Simulation summary

With HSE06, we obtain for Ba7SnB6O18 (R-3, no. 148) a calculated minimum direct band gap of 5.50 eV, a calculated Eg (with SOC) of 5.43 eV and a calculated direct gap Eg,dir with spin-orbit coupling included of 5.50 eV.
With r2SCAN, we obtain for NbTa2Si2 (P4/mbm, no. 127) a DOS at the Fermi level (SOC included) of 0.59 per eV per atom and a binding energy per atom relative to free atoms (SOC included) of 6.76 eV atom⁻¹.